Calculated properties

| Compound | Space group | System | Theory | Phonon thermal conductivity along the c axis at 620 K from r2SCAN Boltzmann transport calculations [W/m·K] |
|---|---|---|---|---|
| BN | F-43m | temperature: 620, grain: 20 | r2SCAN meta-GGA | 417.34 |